First-principles data

Task: estimate the transition-state theory on rev-vdW-DF2//r²SCAN+rVV10 (no better than guessing on published processes) result for the initial uptake of bis(N,N'-diisopropylacetamidinato)cobalt with no inhibitor on clean TiN(100) vs. a-SiO2 with 4.1 OH/nm² (precursor at 10 Pa) (remark: this method missed its lab check on sticking probabilities; first steps on ideal surfaces, not a film's selectivity; one patch of a glass that a learned potential made; the slab has a lower form; this approach missed its lab check on selectivity; uptake on SiO2 is rough; uptake on TiN(100) may be too high).
Answer: decimal log of the ratio of uptake rates on TiN(100) and on SiO2 at 150 °C 3.9 and decimal log of the ratio of uptake rates on TiN(100) and on SiO2 at 250 °C 5.4